Relaxed structures from a DFT study of Ga on Al's site near the interface of Al2O3 on Al0.25Ga0.75N(0001)

They can include metastable forms and reference structures, such as a clean host or a free molecule. Learned potentials proposed many of the starting structures, and made any amorphous part.

A periodic cell (Al141Ga113H8N150O158), relaxed in HSE06:
570
Lattice="11.037 11.47 0 -11.92 11.47 0 -0.3357 -0.4538 23.5157" pbc="T T T"
N -8.434 12.354 0.02
N 3.045 12.356 0.019
N -6.35 14.648 0.048
N 5.131 14.65 0.048
N 2.524 3.998 0.123
N -0.533 4.794 0.118
N -3.641 5.495 0.074
N 0.797 10.091 0.069
N 2.084 15.469 0.123
N -0.974 16.264 0.12
N -4.084 16.964 0.075
N 0.355 21.56 0.066
N 0.352 1.682 0.205
N 4.705 6.29 0.21
N -4.562 8.594 0.192
N 6.914 8.594 0.192
N -0.089 13.153 0.207
N -3.201 13.868 0.16
N 8.278 13.868 0.157
N 4.265 17.76 0.21
N 1.73 7.082 0.286
N -1.443 7.844 0.331
N -7.535 9.329 0.259
N 3.941 9.329 0.257
N -2.368 10.922 0.333
N 9.109 10.922 0.331
N -5.389 11.634 0.325
N 6.088 11.634 0.323
N 1.289 18.552 0.287
N -1.886 19.315 0.332
Al -6.752 12.927 0.731
Al 4.727 12.93 0.73
Ga -9.741 13.648 0.726
Ga 1.737 13.65 0.726
Ga -4.578 15.188 0.692
Ga 6.902 15.189 0.69
Ga -1.007 3.006 0.754
Ga 1.216 5.254 0.807
Ga -1.912 6 0.811
Ga -4.945 6.764 0.784
Ga -8.917 10.623 0.761
Ga 2.561 10.625 0.762
Ga -0.527 11.34 0.811
Ga -1.448 14.477 0.755
Ga -7.606 15.934 0.77
Ga 3.874 15.934 0.77
Ga 0.776 16.725 0.806
Ga -2.354 17.47 0.81
Ga -5.388 18.234 0.784
Ga -0.968 22.809 0.808
Al 3.481 7.574 0.851
Ga 0.35 8.353 0.856
Ga -2.817 9.093 0.903
Ga 8.66 9.095 0.901
Al -5.818 9.836 0.866
Al 5.658 9.837 0.864
Al -3.642 12.188 0.886
Al 7.836 12.189 0.884
Al 3.041 19.044 0.851
Ga -0.092 19.822 0.855
N -0.969 2.971 2.708
N 4.308 4.491 2.73
N -4.962 6.8 2.739
N 6.515 6.8 2.739
N 3.391 7.562 2.738
N -8.933 10.67 2.723
N 2.544 10.67 2.724
N -6.755 12.865 2.676
N 4.722 12.865 2.675
N -9.772 13.64 2.703
N 1.706 13.64 2.703
N -1.411 14.441 2.709
N -4.53 15.197 2.691
N 6.95 15.198 2.69
N 3.868 15.962 2.73
N 2.952 19.032 2.738
N 1.233 5.303 2.761
N -1.873 6.014 2.766
N 0.387 8.309 2.797
N -2.76 9.091 2.819
N 8.717 9.092 2.818
N -5.825 9.892 2.752
N 5.652 9.893 2.75
N -0.536 11.372 2.754
N 10.943 11.372 2.752
N -3.685 12.153 2.764
N 7.793 12.155 2.762
N 0.792 16.773 2.76
N -2.315 17.484 2.766
N -0.054 19.779 2.796
Ga 2.543 3.977 3.346
Ga -7.617 9.368 3.348
Ga 3.861 9.368 3.348
Al -5.424 11.654 3.34
Al 6.054 11.655 3.338
Al -8.483 12.402 3.337
Al 2.995 12.402 3.337
Ga -6.289 14.665 3.321
Ga 5.191 14.665 3.32
Ga 2.102 15.447 3.345
Ga 0.359 1.699 3.354
Ga -0.535 4.748 3.381
Ga -3.653 5.504 3.358
Ga 4.745 6.285 3.353
Al 1.675 7.046 3.376
Ga -1.416 7.807 3.384
Ga -4.532 8.58 3.407
Ga 6.946 8.581 3.404
Ga 0.803 10.117 3.399
Ga -2.321 10.891 3.394
Ga 9.158 10.892 3.391
Ga -0.082 13.169 3.355
Ga -3.191 13.947 3.353
Ga 8.287 13.948 3.353
Ga -0.976 16.218 3.38
Ga -4.095 16.974 3.357
Ga 4.306 17.755 3.353
Al 1.235 18.516 3.374
Ga -1.858 19.278 3.381
Ga 0.362 21.588 3.396
N -5.402 11.651 5.242
N 6.076 11.651 5.24
N 0.31 1.725 5.312
N -2.698 2.479 5.313
N 2.541 3.978 5.299
N -0.554 4.708 5.342
N -3.67 5.546 5.313
N -6.686 6.316 5.311
N 4.79 6.316 5.31
N 1.661 7.037 5.276
N -1.447 7.84 5.335
N -7.641 9.389 5.3
N 3.835 9.389 5.3
N -10.655 10.13 5.342
N 0.822 10.129 5.345
N -2.309 10.841 5.348
N 9.17 10.843 5.344
N -8.518 12.37 5.256
N 2.96 12.369 5.255
N -0.132 13.193 5.313
N -3.14 13.947 5.313
N -6.28 14.685 5.279
N 5.2 14.685 5.279
N 2.1 15.447 5.298
N -0.995 16.178 5.34
N -4.113 17.016 5.311
N 1.222 18.507 5.273
N -1.887 19.311 5.332
N -4.493 8.564 5.358
N 6.984 8.565 5.355
Ga 2.094 2.194 5.944
Al -0.977 2.96 5.945
Ga -4.066 3.735 5.915
Ga 4.317 4.508 5.89
Ga 1.22 5.255 5.949
Ga -1.877 6.027 5.921
Al -4.95 6.807 5.909
Al 6.526 6.809 5.905
Ga -8.051 7.584 5.913
Ga 3.426 7.584 5.914
Ga 0.344 8.329 5.936
Al -2.746 9.087 5.931
Al 8.731 9.09 5.925
Ga -5.849 9.871 5.913
Ga 5.628 9.871 5.91
Al -8.929 10.634 5.923
Al 2.548 10.634 5.924
Ga -3.637 12.152 5.925
Ga 7.841 12.153 5.921
Ga -6.747 12.901 5.901
Ga 4.731 12.901 5.899
Ga 1.652 13.664 5.943
Al -1.419 14.429 5.943
Ga -4.509 15.204 5.913
Ga 3.876 15.978 5.888
Ga 0.78 16.725 5.946
Ga -2.318 17.498 5.916
Ga -0.095 19.801 5.93
Ga -0.091 -0.078 5.958
Ga -0.534 11.391 5.962
N 4.271 4.499 7.832
N -4.944 6.81 7.797
N 6.53 6.813 7.793
N -2.725 9.103 7.828
N 8.752 9.107 7.821
N -8.91 10.612 7.824
N 2.565 10.611 7.825
N 3.83 15.969 7.83
N -0.055 -0.046 7.916
N 2.059 2.232 7.923
N -0.979 2.909 7.857
N -4.041 3.704 7.869
N 1.252 5.229 7.926
N -1.86 6.015 7.863
N -8.044 7.626 7.867
N 3.432 7.626 7.868
N 0.348 8.319 7.886
N -5.892 9.881 7.862
N 5.584 9.881 7.858
N -0.5 11.423 7.921
N -3.635 12.18 7.885
N 7.842 12.181 7.88
N -6.76 12.92 7.854
N 4.717 12.919 7.851
N 1.616 13.7 7.922
N -1.421 14.378 7.854
N -4.484 15.173 7.865
N 0.812 16.7 7.922
N -2.302 17.487 7.859
N -0.089 19.792 7.878
Ga -6.719 6.301 8.411
Ga 4.757 6.302 8.413
Ga -4.517 8.621 8.437
Ga 6.961 8.624 8.431
Ga -6.292 14.71 8.439
Ga 5.186 14.708 8.437
Al 0.332 1.694 8.54
Al -2.729 2.454 8.457
Al 2.573 3.974 8.479
Ga -0.571 4.721 8.503
Ga -3.637 5.526 8.466
Ga 1.679 7.056 8.505
Ga -1.421 7.796 8.504
Al -7.62 9.383 8.466
Al 3.856 9.383 8.466
Ga -10.667 10.1 8.532
Ga 0.808 10.098 8.535
Ga -2.284 10.89 8.5
Ga 9.196 10.895 8.492
Ga -5.419 11.666 8.501
Ga 6.059 11.666 8.499
Ga -8.523 12.396 8.509
Ga 2.953 12.395 8.509
Al -0.111 13.163 8.542
Al -3.171 13.926 8.455
Al 2.132 15.442 8.474
Ga -1.01 16.191 8.492
Ga -4.083 16.997 8.453
Ga 1.24 18.528 8.5
Ga -1.859 19.273 8.487
N -2.699 2.477 10.34
N -6.706 6.28 10.332
N 4.771 6.283 10.334
N -3.141 13.953 10.339
N 2.656 3.985 10.391
N -3.665 5.539 10.415
N -4.537 8.701 10.371
N 6.942 8.708 10.366
N -7.621 9.419 10.365
N 3.855 9.418 10.363
N -2.263 10.888 10.449
N 9.221 10.896 10.438
N -6.313 14.746 10.378
N 5.164 14.742 10.373
N 2.214 15.452 10.384
N -4.113 17.013 10.398
N -1.851 19.247 10.432
N 0.308 1.688 10.493
N -0.6 4.703 10.474
N 1.695 7.032 10.479
N -1.416 7.763 10.452
N -10.624 10.05 10.499
N 0.85 10.047 10.501
N -5.455 11.681 10.466
N 6.022 11.681 10.461
N -8.549 12.367 10.48
N 2.925 12.366 10.479
N -0.138 13.158 10.495
N -1.039 16.175 10.464
N 1.257 18.505 10.474
Ga -4.073 3.719 10.915
Ga 1.236 5.204 10.89
Ga -4.513 15.195 10.918
Ga 0.799 16.675 10.879
Al -1.018 2.937 11.04
Al 4.386 4.567 10.988
Ga -4.972 6.869 10.956
Ga 6.507 6.876 10.952
Ga -7.978 7.601 10.967
Ga 3.496 7.602 10.967
Ga -2.729 9.11 11
Ga 8.755 9.121 10.981
Al -5.88 9.911 10.986
Al 5.594 9.914 10.987
Ga -3.634 12.17 11.048
Ga -6.794 12.989 11.028
Ga 4.682 12.986 11.025
Al -1.46 14.411 11.042
Al 3.945 16.033 10.982
Ga 2.087 2.236 11.066
Ga 0.341 8.258 11.143
Al -8.921 10.606 11.109
Al 2.553 10.604 11.107
Ga 7.844 12.165 11.051
Ga 1.643 13.706 11.068
Ga -2.376 17.495 11.113
Ga -0.096 19.731 11.138
Ga -1.938 6.013 11.169
Ga -11.974 11.293 11.181
Ga -0.499 11.29 11.184
H -3.588 12.228 12.589
H 7.886 12.193 12.591
O 1.158 4.992 12.719
O -4.867 7.347 12.721
O 6.597 7.374 12.714
O -6.137 9.903 12.727
O 5.326 9.918 12.727
O 6.895 14.834 12.748
O 4.301 16.226 12.748
O 0.733 16.468 12.707
O -7.59 7.478 12.768
O 3.874 7.486 12.77
O -2.402 8.958 12.822
O -7.177 13.495 12.848
O 4.297 13.488 12.846
O -4.579 14.852 12.757
O -7.182 16.235 12.756
O -2.837 20.47 12.806
O -1.071 2.978 12.867
O -8.878 10.788 12.907
O 2.587 10.787 12.903
O -1.517 14.458 12.87
O -2.936 17.644 12.926
O 1.881 2.431 12.99
O -2.468 6.11 13.005
O 0.239 7.873 13.046
O -0.241 10.727 12.991
O 1.435 13.907 12.991
O -0.198 19.346 13.042
O -0.668 22.206 12.988
Al -3.76 19.169 13.526
Al -3.31 7.644 13.556
Al 5.253 14.847 13.627
Al -6.227 14.854 13.634
Al -2.72 2.847 13.746
Al 0.513 3.564 13.669
Al -6.143 8.289 13.692
Al 5.317 8.305 13.691
Al -3.166 14.284 13.745
Al 0.072 15.054 13.678
Al 3.996 6.048 13.795
Al 0.838 6.371 13.785
Al -7.307 10.724 13.83
Al 4.158 10.748 13.836
Al 3.566 17.507 13.791
Al 0.418 17.847 13.773
Al -0.896 9.19 13.945
Al -1.33 20.677 13.944
Al -8.591 13.63 13.985
Al 2.883 13.632 13.983
Al 1.142 11.146 14.188
Al -10.331 11.159 14.194
O -0.362 5.351 14.596
O 2.414 6.169 14.648
O -3.227 12.718 14.622
O 8.256 12.749 14.622
O -0.762 16.79 14.58
O 1.985 17.64 14.643
Ga -2.619 17.156 14.736
Al -2.143 5.7 14.794
O -4.501 8.556 14.753
O 6.979 8.563 14.751
O -6.375 11.858 14.818
O 5.115 11.871 14.818
O 3.715 14.994 14.846
O -6.362 6.775 14.909
O 5.105 6.797 14.906
O -7.225 9.297 14.864
O 4.245 9.315 14.867
O -7.765 14.992 14.853
O -2.45 3.951 15.049
O -1.879 7.595 14.988
O 2.675 12.146 14.985
O -8.818 12.158 14.996
O -2.316 19.114 14.982
O 0.448 0.801 15.071
O 0.752 9.639 15.122
O -1.99 10.185 15.121
O 9.49 10.204 15.113
O 0.009 12.257 15.076
O -5.229 14.358 15.086
O 6.257 14.378 15.084
O -2.898 15.355 15.085
O 0.312 21.12 15.125
Al -1.742 11.906 15.268
Al 9.734 11.923 15.261
O 0.846 3.351 15.403
Al -4.873 12.534 15.436
Al 6.615 12.551 15.436
O 0.412 14.811 15.411
O -3.95 5.846 15.533
O -4.448 17.28 15.587
Al -3.46 9.532 15.841
Al 8.028 9.537 15.84
Al -4.96 7.233 16.006
Al 6.51 7.242 16.009
Al -3.972 4.134 16.182
Al -4.436 15.571 16.216
Al -0.116 4.738 16.33
Al -0.559 16.209 16.339
Al 2.359 6.345 16.419
O -4.203 10.995 16.41
O 7.283 11.003 16.406
Al -7.404 12.215 16.357
Al 4.086 12.219 16.355
Al 1.926 17.816 16.413
Al 0.555 1.929 16.563
Al -7.443 9.023 16.554
Al 4.031 9.028 16.555
Al 0.114 13.396 16.562
Al -7.575 15.315 16.598
Al 3.915 15.324 16.589
O -8.958 8.097 16.727
O 2.518 8.096 16.73
O -1.164 1.287 16.782
O -1.727 5.684 16.819
Al 0.99 9.101 16.772
O -1.604 12.755 16.782
O 0.307 17.617 16.847
Al 0.549 20.571 16.774
O 0.743 6.142 16.865
Al -1.829 7.463 16.91
O -2.156 17.157 16.871
Al -2.269 18.934 16.911
O -3.487 8.164 16.98
O -5.763 12.79 17.036
O 5.722 12.798 17.036
O -3.927 19.634 16.975
O -8.105 13.72 17.145
O 3.382 13.727 17.136
O -6.164 7.939 17.221
O 5.31 7.946 17.224
O 5.492 15.88 17.232
O 3.267 5.108 17.291
O -0.671 8.77 17.303
O -7.524 10.652 17.299
O 3.955 10.658 17.3
O -6.001 15.844 17.257
O 2.83 16.578 17.288
O -1.111 20.238 17.307
O -0.2 3.412 17.558
O -0.644 14.881 17.563
O -2.984 3.7 17.669
O -3.431 15.162 17.692
Al -4.751 11.743 17.932
Al 6.73 11.745 17.929
Al -1.866 2.381 17.957
O -10.414 12.793 18.009
O 1.073 12.795 18.005
Al -2.304 13.85 17.959
O -9.913 9.797 18.363
O 1.562 9.799 18.362
Al -2.398 5.24 18.561
O -3.427 12.563 18.648
O 8.049 12.569 18.649
Al -2.845 16.709 18.576
Al -8.658 13.696 18.825
Al 2.818 13.7 18.812
O -1.754 7.105 18.861
Al -6.413 7.58 18.944
Al 5.06 7.58 18.947
O -2.195 18.604 18.891
Al -1.198 9.208 18.975
Al -1.65 20.661 18.985
O -5.577 10.698 19.091
O 5.9 10.702 19.089
Al -10.405 11.375 19.105
Al 1.08 11.38 19.104
Al -6.04 16.006 19.071
Al 5.444 16.012 19.053
O 2.103 3.588 19.222
Al 2.92 5.217 19.248
O -2.795 10.011 19.225
O 8.676 10.014 19.22
Al -7.398 10.563 19.215
Al 4.081 10.566 19.215
O -0.635 10.922 19.185
O 1.661 15.06 19.22
Al 2.482 16.688 19.245
O -1.08 22.381 19.189
Al 0.274 3.358 19.341
O 4.642 5.916 19.305
O -7.739 8.726 19.265
O 3.735 8.728 19.266
Al -0.168 14.833 19.345
O 4.204 17.387 19.302
O 1.678 6.56 19.36
O 1.236 18.029 19.357
O -0.925 2.057 19.485
O -0.84 4.837 19.505
Al 1.937 8.364 19.529
O -8.525 11.986 19.476
O 2.953 11.991 19.474
O -1.366 13.529 19.489
O -7.143 14.655 19.548
O 4.339 14.663 19.533
O -1.282 16.313 19.516
Al 1.501 19.833 19.53
O -3.954 5.114 19.578
Al -2.076 11.858 19.573
Al 9.401 11.854 19.568
O -4.4 16.588 19.587
Al -0.19 6.569 19.697
Al -4.372 9.599 19.732
Al 7.102 9.601 19.733
Al -0.63 18.046 19.709
O -4.992 8.011 19.814
O 6.482 8.013 19.815
O 0.111 8.425 19.959
O -0.32 19.9 19.969
O -10.341 11.116 21.022
O 1.138 11.119 21.021
O 0.539 3.523 21.223
O 3.035 5.036 21.179
O -7.5 10.524 21.194
O 3.976 10.525 21.193
O -5.215 13.471 21.233
O 6.263 13.471 21.229
O 0.1 14.996 21.225
O 2.597 16.507 21.177
O 2.039 8.584 21.349
O -2.639 11.994 21.296
O 8.838 11.994 21.293
O -9.432 8.581 21.351
O -8.527 13.665 21.435
O 2.957 13.669 21.432
Al -6.706 14.319 21.428
Al 4.774 14.324 21.419
O -6.139 16.146 21.428
O 5.342 16.147 21.427
O -2.554 3.763 21.481
Al -3.898 5.041 21.517
O -0.674 6.284 21.461
O -4.25 9.669 21.502
O 7.224 9.671 21.502
O -2.995 15.234 21.485
Al -4.341 16.511 21.523
O -1.112 17.757 21.471
O -3.47 6.839 21.611
O -6.663 7.553 21.605
O 4.811 7.554 21.605
O -1.462 9.193 21.631
Al 0.467 9.515 21.633
Al -8.744 11.837 21.55
Al 2.736 11.842 21.55
O -3.915 18.309 21.615
O -1.909 20.662 21.627
Al 0.028 20.981 21.629
Al -0.896 4.461 21.714
Al -1.336 15.934 21.715
Al 2.231 3.551 21.754
Al -4.863 7.987 21.762
Al 6.612 7.988 21.762
Al -3.598 13.506 21.781
Al 7.88 13.505 21.777
Al 1.793 15.023 21.753
Al 4.457 5.809 21.858
Al -7.813 8.918 21.908
Al 3.66 8.919 21.906
Al 4.019 17.279 21.858
Al -1.86 7.456 22.02
Al -2.739 10.39 22.029
Al 8.737 10.391 22.027
Al -2.304 18.927 22.02
H 0.011 1.208 22.702
H -0.432 12.677 22.703
H 1.363 6.652 22.783
H -5.697 11.159 22.816
H 5.781 11.16 22.815
H 0.924 18.123 22.784
